compound & symmetry & system & functional & remark & result \\
\hline
famatinite-type Cu3AsSe4 & - & Ge_As, 1 in 4 & PBE & doubtful: it includes the strain energy of another functional's geometry & energy of substitution -0.91 eV \\
ordered InAs0.25Sb0.5P0.25 & Pm, no. 6 & - & PBE & - & a-axis lattice constant 7.754 Å; lattice constant b 4.510 Å; lattice parameter c 7.789 Å \\